Simulation summary

r2SCAN+rVV10 predicts that AlCl3 adsorbed on Si(100)-(2×1), with one OH and one H on each dimer, and every OH on the same side of the row (coverage 0.85 per nm², intact) has a deformation energy of the surface of 0.35 eV, a deformation energy of the adsorbate of 0.47 eV, an interaction energy of the deformed adsorbate and surface of -2.82 eV, a nonlocal dispersion term of the adsorption energy of -0.32 eV, a zero-point energy change on adsorption of 0.03 eV and a highest harmonic wavenumber of the adsorbate of 571 cm-1. CCSD(T)//PBE0-D3(BJ) gives the gas-phase reaction AsMe2(iBu) → AsMe2 + iBu a bond dissociation enthalpy at 298 K of 266.7 kJ/mol. scalar-relativistic LDA predicts that an isolated pair of neutral Rb and Hg atoms (lowest electronic state found, relative to the separate atoms) (remark: not checked against measurements) has an interaction energy (0.8 Å apart) of 664.0 eV, an interaction energy (0.9 Å apart) of 408.7 eV, an interaction energy (1 Å apart) of 256.4 eV, an interaction energy (1.1 Å apart) of 164.7 eV, an interaction energy (1.2 Å apart) of 108.2 eV and an interaction energy (1.3 Å apart) of 72.40 eV. HSE predicts that interstitial P in 2H-MoSe2 [P63/mmc] (remark: a lower state may be missing; this method missed its lab check) has a transition level above valence band (0/-1) of 0.37 eV and a transition level below conduction band (0/-1) of 1.05 eV. HISS gives Ir(Al) in sapphire (Al2O3) (overall spin moment 1 μB when the defect charge is -3, 0 μB when it is -4) (remark: one charge is never the lowest (negative U); an unsure charge correction; such values missed their lab check) a vertical emission energy if radiative (electron capture at charge -3) of 0.21 eV, a vertical photoionization energy (electron release from charge -4) of 4.25 eV, a vertical emission energy if radiative (hole capture at charge -4) of 5.20 eV and a vertical photoionization energy (hole release from charge -3) of 9.24 eV. transition-state theory on ωB97M-V//r2SCAN+rVV10 predicts that HfCl4 adsorbed on a full inhibitor layer of methanesulfonic acid (bound by MeSO3H + NH2* → CH3SO3* + NH3; 3.4 per nm²) on amorphous Si3N4 with 4.3 NH2 and 4.3 NH per nm² (1.16 nm² cell, gas at 10 Pa) (remark: not checked against measurements; one patch of a glass that a learned potential made; the slab has a lower form; with estimated vibrations) has a log10 of the equilibrium fractional coverage by the intact molecule, ignoring reactions (250 °C) of 0.0. r2SCAN+rVV10 gives Al-doped monoclinic Hf0.5Zr0.5O2 (P21/c) with Al on 6.25% of cation sites and charge-compensating vacancies on 1.56% of O sites (zero pressure, one Hf15Zr15Al2O63 SQS) an effective coordination number of Al of 5.2, a mean bond length of Al of 1.923 Å, an effective coordination number of Hf of 6.6, a mean bond length of Hf of 2.122 Å, an effective coordination number of Zr of 6.5 and a mean bond length of Zr of 2.129 Å. r2SCAN-D4//ωB97X-D3(BJ) predicts that the gas-phase ion-pair formation e⁻ + Sb(vinyl)2 → Sb(vinyl)⁺ + C2H3⁻ + e⁻ (remark: not checked against measurements) has a thermochemical threshold energy at 0 K of 10.04 eV. scalar-relativistic PBE0 predicts that a neutral Mn atom interacting with a neutral Y atom in vacuum (zero of energy at infinitely separated atoms, lowest electronic state obtained) (remark: not checked against measurements) has an interaction energy (0.25 Å apart) of 10016.3 eV, an interaction energy (0.3 Å apart) of 6654.2 eV, an interaction energy (0.35 Å apart) of 4423.3 eV, an interaction energy (0.4 Å apart) of 3053.1 eV, an interaction energy (0.45 Å apart) of 2191.8 eV and an interaction energy (0.5 Å apart) of 1607.6 eV. rev-vdW-DF2 predicts that SiClCH3(ads) on Mo5Si3(110) with Si termination has a net Bader charge on the adsorbate of -0.14 e, a work function change on adsorption (one adsorbate per 1.01 nm²) of 0.11 eV and a highest harmonic wavenumber of the adsorbate of 3013 cm-1. r2SCAN on r2SCAN+rVV10 geometries gives one NO molecule in OSG network (SiCOH) of composition Si32C16O48H32 whose bridging units are 25% CH2 (diffusion bottleneck in a single cell, its center 1.82 Å from the closest atom of the guest-free glass, closest contact d(O–H) = 2.21 Å) (remark: not checked against measurements; the glass is a bond-switching model; the search can miss sites where the gas takes an electron or reacts) a barrier to permeation (highest point of the easiest path through the glass, relative to the free gas) of 0.25 eV and a barrier to diffusion (highest point of the easiest path through the glass, relative to the lowest site) of 0.36 eV. r2SCAN+rVV10//rev-vdW-DF2 gives the formation of Me-amd* and Si* from SiC(CH3)(NCH3)2* on the (111) surface of iridium (Me-amd: N,N'-dimethylacetamidinate) (remark: not checked against measurements) a reaction energy (each species adsorbed separately) of -2.90 eV.